| Compound | Case | Theory | Remark | Result |
|---|---|---|---|---|
| wurtzite ZnO | Ir_{Zn} center, charge +1, spin 1, about Cs symmetry, nucleus: Zn with 4 O at 1.95 to 1.96 Å, 3.4 Å from the atom with the most spin, mean of 2 alike | DD-PBE0 on HSE06 geometries | - | quadrupole coupling eQVzz/h of ⁶⁷Zn 8.60 MHz; net spin on the atom (in its Voronoi cell) 0.011 electrons |
| the reaction SiHCl3* → SiCl3* + H* on Ni-terminated δ-Ni2Si(100) (axes b < a < c) precovered with 22.9 Ni per nm² | 1.05 nm² cell | harmonic transition-state theory on RPBE//rev-vdW-DF2 | the saddle is mainly another motion than the bond's breaking; may be too fast, as any rise to the separated fragments isn't counted | log10 of the reaction probability per collision from the gas (300 °C) -4.7 |